Computed values

Q: What does revPBE give for a (001)-oriented surface of MoPt2-type VNi2 (7.5 Å film) (remark: doubtful: it includes the strain energy of another functional's geometry)?
A: The surface energy is 2.47 J/m².